We ran PBEsol + Boltzmann transport on hcp Ru(10-10) roughened by 0.5 monolayer of its own atoms on random lattice sites and then with 7.6 O atoms per nm², deposited at random and annealed (mean of 2 samples, cut with its top layer 0.78 Å above the next, 92 Å² surface cell) (remark: the same calculation in r2SCAN missed its lab check) and found that its diffuse scattering fraction 1 - p (0 for specular scattering) is 0.829, its surface-scattering contribution to the resistivity–thickness product per surface, thick-film limit, averaged over current directions is 5.62 μΩ cm nm, its Δρ·d per surface, thick-film limit, I ∥ [1-210] is 7.71 μΩ cm nm and its Δρ·d per surface, thick-film limit, I ∥ [0001] is 3.54 μΩ cm nm.
When the elementary step SiCl3F* → SiCl3* + F* on the Si-terminated (011) surface of PtSi (axes b < a < c) is calculated with harmonic transition-state theory on r2SCAN+rVV10//rev-vdW-DF2 (remark: the same calculation in rev-vdW-DF2 missed its lab check on barriers), the log10(kf/s⁻¹) at 200 °C is 2.1, the log10(kf/s⁻¹) at 300 °C is 3.9, the log10(kf/s⁻¹) at 400 °C is 5.2, the log10 of the site-normalized backward rate constant in s⁻¹ at unit coverages, 300 °C is -8.9 and the log10 of the reaction probability per incident gas molecule at 300 °C is -8.8.
We ran r2SCAN+rVV10//rev-vdW-DF2 on SiF-covered Co/Si-terminated CoSi(100) (1.17 nm² cell) (remark: not checked against measurements; the slab's lower magnetic state isn't used) and found that its average formation energy ΔE_form per adsorbed species at 0.9 adsorbates/nm², with gaseous HF, SiH4 and H2 as references is -1.57 eV, its average formation energy ΔE_form per adsorbed species at 3.4 adsorbates/nm², with gaseous HF, SiH4 and H2 as references is -1.92 eV, its average formation energy ΔE_form per adsorbed species at 5.1 adsorbates/nm², with gaseous HF, SiH4 and H2 as references is -1.92 eV, its average formation energy ΔE_form per adsorbed species at 6.8 adsorbates/nm², with gaseous HF, SiH4 and H2 as references is -1.94 eV, its average formation energy ΔE_form per adsorbed species at 8.5 adsorbates/nm², with gaseous HF, SiH4 and H2 as references is -1.88 eV and its average formation energy ΔE_form per adsorbed species at 10.2 adsorbates/nm², with gaseous HF, SiH4 and H2 as references is -1.87 eV.
We ran RPBE at r2SCAN's lattice on interstitial H in diamond cubic Si [Fd-3m] (charge -1, C3v symmetry, local vibrational mode: the highest of 2, mainly a stretch of Si-H) (remark: may depend on the cell's size and k-points; rough, as the stretch pulls hard on its neighbours) and found that its ω_harm is 987 1/cm.
We ran ωB97M(2) with measured sublimation enthalpies and rev-vdW-DF2's formation energy of the solid on the reaction 8 Al(CH3CH(CH2)CH3)3(g) + TaCl5(g) → Al3Ta(s) + 5 Al(CH3CH(CH2)CH3)2Cl(g) + 14 CH3C(CH2)CH3(g) + 7 H2(g) (remark: the same calculation in ωB97M-V missed its lab check) and found that its reaction enthalpy at 298 K is 5.86 eV.
When the reaction Al(C2H5)2(Cp)* → Al(C2H5)(Cp)* + C2H5* on Al/Ni-terminated NiAl(110) is calculated with r2SCAN+rVV10//rev-vdW-DF2 (remark: the same calculation in rev-vdW-DF2 missed its lab check), the activation energy (Ea) relative to the adsorbed reactant state is 0.59 eV and the energy of the activated complex relative to the reactant in the gas phase is -1.13 eV.
We ran transition-state theory on optB88-vdW//r2SCAN+rVV10 on the reaction [C2H3O2]* + HfCl4 → Cl* + [C2H3O2]HfCl3 at a full inhibitor layer of acetic acid (bound by AcOH + OH* → C2H3O2* + H2O; 3.4 per nm²) on W native oxide, modeled as a-WO3 with 4.1 OH/nm² (1.46 nm² cell, gas at 10 Pa) (remark: not checked against measurements; an unconfirmed saddle; one patch of a glass that a learned potential made; with estimated vibrations) and found that its log10 of the surface reaction rate constant relative to the adsorbed state, k in s⁻¹, T = 250 °C is -7.3.
We ran r2SCAN+rVV10 on the (-111) surface of monoclinic ZrO2, bare at first, then loaded with 6.8 HF per nm² (1.33 nm² cell) (remark: a rebuilt layer, which a real surface needn't reach; from a provisional projection) and found that its ⟨ICOHP⟩ of intact O–Zr back bonds, before modification, surface O sites taking up 1 added H is -3.96 eV and its mean ICOHP of the intact O–Zr back bonds after modification, for surface O bonded to 1 added H is -2.88 eV.
We ran r2SCAN-D4//ωB97X-D3(BJ) on the gas-phase dissociation BMe3 → BMe2 + CH3 (remark: not checked against measurements) and found that its bond dissociation energy at 0 K is 4.07 eV.
When a t-HfO2 (101) slab in vacuum (P42/nmc, 6 cation layers) (indexed on a 3.6 × 3.6 × 5.2 Å cell, bare, doped with 1 Mg for Hf and 1 O vacancy per 45 Å² cell, dopants in the outermost cation layer) is calculated with r2SCAN+rVV10 (remark: not checked against measurements; includes the doped film's leaving its phase; the k-mesh can miss a band edge), the E_vac − E_VBM at the surface closest to the dopants is 6.62 eV, the ionization energy at the surface far from the dopants is 4.59 eV, the χ (dopant-side surface) is 4.19 eV, the χ (surface far from the dopants) is 2.16 eV and the calculated band gap Eg (counting any surface states) is 2.43 eV.
We ran r2SCAN + transition-state theory with a kT/h prefactor on V_O defect in the interface region of a-HfO2 on a-InGaZnO4 (1.9 Å into the amorphous HfO2 from interface 1, total charge +2, reaction: H in the O vacancy + H on a nearby anion → the vacancy + H2) (remark: one path at one site in one model; the reactants have a lower arrangement; not checked against measurements) and found that its log10(k_forward [s⁻¹]), ZPE included, at 125 °C is 9.1 and its log10(k_forward [s⁻¹]), ZPE included, at 400 °C is 10.9.
We ran GGA-PBEsol on Zn0.67Mg0.33O (wurtzite), Al content 4.17% of cation sites, compensating cation vacancies 2.08% of cation sites (stress-free, one quasi-random Zn29Mg16Al2O48 cell) (remark: not checked against measurements) and found that its unit-cell dimension a is 3.240 angstrom and its cell length c is 5.165 angstrom.
We ran r2SCAN+rVV10 on the reaction O-H* + SiH2(NEt2)2 → O-SiH(NEt2)2* + H2 (first ligand exchange) on SiO2(101) (α-cristobalite, 4.9 single silanols/nm²) (1.63 nm² cell) and found that its H-H distance at the transition state (a bond that the reaction forms) is 1.16 Å, its saddle-point distance R(Si···O) of the bond formed in the reaction is 1.85 angstrom, its saddle-point distance R(O···H) of the bond broken in the reaction is 1.12 angstrom, its saddle-point distance R(Si···H) of the bond broken in the reaction is 1.68 angstrom and its TS imaginary frequency (lower bound) is 1070 1/cm.
We ran rev-vdW-DF2 on an adlayer of atomic Si on Si-terminated TiSi(210) (axes b < c < a) (0.97 nm² cell) (remark: lies above a mixture of thinner and denser layers in rev-vdW-DF2) and found that its eΦ at an adsorbate coverage of 4.1 per nm² is 5.00 eV, its Bader net charge per adsorbed species (mean) at 4.1/nm² is -0.26 e, its eΦ at an adsorbate coverage of 6.2 per nm² is 4.82 eV, its Bader net charge per adsorbed species (mean) at 6.2/nm² is -0.22 e, its eΦ at an adsorbate coverage of 8.2 per nm² is 4.71 eV and its Bader net charge per adsorbed species (mean) at 8.2/nm² is -0.18 e.
When W impurity at the Σ9 (114)[1-10] symmetric tilt grain boundary in face-centered cubic Rh (substituting for Rh 3.4 Å from the boundary plane, one solute atom per 1.23 nm²) is calculated with r²SCAN (remark: this method missed its lab check), the segregation energy relative to a substitutional site in bulk Rh (negative = favorable segregation) is -0.10 eV.
We ran rev-vdW-DF2//r2SCAN+rVV10 on the reaction 1/2 F2(g) → F(surface) on Mo(110), with half a layer of O in threefold hollows (2×1), after adsorbing 14.3 F per nm² (1.12 nm² cell) (remark: r2SCAN+rVV10 missed its lab check; a rebuilt layer, which a real surface needn't reach) and found that its mean ΔE_rxn from zero up to this coverage is -3.34 eV and its ΔEr averaged over the coverage interval starting at 10.7 nm⁻² and ending at this coverage is -3.10 eV.
When a surface N atom (bonded to 3 Si; 3.7 Å below the adsorbate-free surface's top heavy atom) beside intact adsorbed Zr(NMe2)4 on a-Si3N4 with 4.3 NH2/nm² and 4.3 NH/nm² (coverage 0.86 per nm²) is calculated with r2SCAN ΔSCF on r2SCAN+rVV10 geometries (remark: its lab check passed, but had no case like this; one small patch, and a learned potential made the glass; the surface is metastable, as it has a lower form; partly dissociated, with a bond stretched by over 18%; a bond of the surface opens), the binding energy Eb of the nitrogen 1s level with respect to the vacuum level of the surface without adsorbates (calibrated to one measured line) is 401.23 eV, the N 1s BE shift from the substrate signal is 0.21 eV, the N 1s XPS shift due to initial-state effects, measured from the substrate's own peak is 0.46 eV and the core-hole screening contribution to the N 1s BE shift relative to the substrate signal is -0.25 eV.
We ran HSE06 on r2SCAN geometries on an O atom (bonded to 2 In and 2 Zn; 2.53 Å from the defect) at an O vacancy (charge 0; the missing O was bonded to 2 In and 2 Zn; nearest metals In at 1.6 Å, In at 1.9 Å, Zn at 2.4 Å, Zn at 3.1 Å and Ga at 3.6 Å) in a-InGaZnO4 at a low density of 5.53 g/cm³ (remark: such values missed their lab check; a learned potential made the glass) and found that its ¹⁷O QCC (C_Q) is -1.51 MHz.
We ran r²SCAN on an In atom (neighbours O at 2.06, 2.07, 2.10, 2.10 and 2.48 Å; nearest metal Ga at 3.02 Å; 2.33 Å from the defect) at an O vacancy (charge +1; the missing O was bonded to 3 In and 1 Ga; nearest metals Ga at 1.5 Å, In at 1.9 Å, In at 2.3 Å, In at 2.9 Å and Ga at 3.7 Å) in amorphous In-Ga-Zn oxide (In:Ga:Zn = 3:2:1) (remark: not checked against measurements; a learned potential made the glass; this method's Ga and In couplings were 30 to 70% too small in two measured radicals; the isotropic part lacks core polarization; this form is never the stable one in HSE06) and found that its isotropic ¹¹⁵In HFCC is -21.4 MHz, its smallest-magnitude principal value of the ¹¹⁵In hyperfine tensor is -14.7 MHz, its ¹¹⁵In hyperfine coupling tensor principal component (intermediate in magnitude) is -24.6 MHz and its ¹¹⁵In hyperfine interaction along the principal axis of strongest coupling is -25.0 MHz.
When the gas-phase dissociative ionization e⁻ + Mo(NtBu)2(OH)2 → Mo(NtBu)2(OH) + OH⁺ + 2 e⁻ is calculated with ωB97M-V//ωB97X-D3(BJ) (remark: not checked against measurements), the thermodynamic energy threshold E_thr at 0 K is 17.27 eV.
When the formation of MoO2(NH)Cl* and HCl* from MoO2(NH)Cl2* and H* on the (001) facet of β-Mo2N terminated by both molybdenum and nitrogen is calculated with harmonic transition-state theory on optB88-vdW//rev-vdW-DF2 (remark: the same calculation in rev-vdW-DF2 missed its lab check on barriers; the program warned about an electronic state; only an estimate, as no saddle converged), the log10 of the site-normalized backward rate constant in s⁻¹ at unit coverages, 300 °C is 2.5.
When Zn/Si co-substituted wurtzite GaN with cation-site fractions of 25% Zn and 25% Si (stress-free, one quasi-random Ga24Zn12Si12N48 cell) is calculated with HSE (remark: not checked against measurements), the thickness-mode electromechanical coupling coefficient kt² is 1.6 %.
We ran TASK on r2SCAN geometries on InGaZnO4 in the R3m structure with 11.1% Nb occupancy of the Ga positions (dopant density 1.4×10²¹ cm⁻³) (crystal with Ga and Zn in separate layers, periodic array of neutral dopants, at the undoped r2SCAN lattice, site symmetry m, no spin-orbit coupling) (remark: not checked against measurements; another form is close in energy, and other methods may prefer it) and found that its EF relative to the CB edge (undoped host, rigid bands, equal number of added electrons) is 1.249 eV and its N(EF) of the undoped host with rigid bands filled to the same electron concentration is 2.1e+21 per eV per cm³.
When a Zn atom (bonded to 4 O; 2.51 Å from the defect) at interstitial H (charge +1; as a hydroxyl; nearest metals Zn at 2.5 Å, Zn at 2.5 Å, Zn at 2.5 Å, Zn at 2.9 Å and Ga at 2.9 Å) in amorphous Ga-Zn oxide (Ga:Zn = 1:2) is calculated with LAK on r2SCAN geometries (remark: such values missed their lab check; a learned potential made the glass), the C_Q (e²qQ/h) of ⁶⁷Zn is 30.2 MHz.
When the point defect B_i in AlN is calculated with r2SCAN with HSE06 band edges (remark: a lower state may be missing; the host's gap may be too narrow), the E(2-/-) - E_VBM is 5.12 eV and the E_CBM - E(2-/-) is 0.47 eV.
We ran PBE0-D3(BJ)//ωB97X-D3(BJ) on the gas-phase dissociation SiH3(iBu) → SiH3 + iBu (remark: not checked against measurements) and found that its bond dissociation energy at 0 K is 3.46 eV.
When MoSn2 [P6_222] (r2SCAN structure) is calculated with r²SCAN, the ρλ along the a axis at constant λ is 23.8 ×10⁻¹⁶ Ω m², the ρλ along the c axis at constant λ is 62.1 ×10⁻¹⁶ Ω m² and the ρ0λ from the directionally averaged conductivity in the constant-mean-free-path approximation is 29.9 ×10⁻¹⁶ Ω m².
We ran HSE06 ΔSCF on r2SCAN+rVV10 geometries on a Mo atom (in C5MoO5; bonded to 5 C, and to 2 Ge of the surface) of reacted Mo(CO)6 (split into C5MoO5 (on Ge) and CO (on Ge)) on bare Ge(100), with buckled dimers (p(2×2)) (coverage 0.78 per nm²) (remark: not checked against measurements; other products may be lower; less sure for a transition metal in a compound) and found that its core-level Mo 3d5/2 binding-energy shift (relative to Mo bonded to 6 C in gaseous hexacarbonylmolybdenum) is -1.69 eV.
When dysprosium-doped wurtzite GaN (33.3% of cation sites) (stress-free, one quasi-random Ga32Dy16N48 cell) is calculated with r2SCAN+rVV10 (remark: the same calculation in HSE06 missed its lab check; 4f levels left out), the calculated band gap Eg (counting any defect levels) is 2.22 eV.
We ran r2SCAN+rVV10 on Ta(NMe2)5 adsorbed on TiN(111), with a full layer of O in the places of the next N (coverage 0.68 per nm², intact) (remark: partly dissociated, with a bond stretched by over 18%; an idealized termination; a bond of the surface opens) and found that its slab deformation energy is 1.56 eV, its E_def(adsorbate) is 1.37 eV, its adsorbate-surface interaction energy E_int at the adsorbed geometry is -4.80 eV and its nonlocal vdW term of the adsorption energy is -0.76 eV.
We ran r²SCAN on an O atom (bonded to 1 In, 1 Ga and 1 Zn; 2.04 Å from the defect) at interstitial H (charge +1; as a hydroxyl; nearest metals Zn at 2.4 Å, Zn at 2.4 Å, In at 2.7 Å, In at 3.4 Å and Ga at 3.5 Å) in a-InGaZnO (In:Ga:Zn = 2:2:1) (remark: such values missed their lab check; a learned potential made the glass) and found that its ¹⁷O QCC (C_Q) is 4.80 MHz and its ηQ is 0.11.
When the gas-phase reaction AlH3(NMe3) + H2O → AlH2(OH)(NMe3) + H2 is calculated with CCSD(T)//PBE0-D3(BJ) (remark: not checked against measurements), the molar enthalpy of reaction, Δ_rH_m, at 298 K is -123.0 kJ/mol.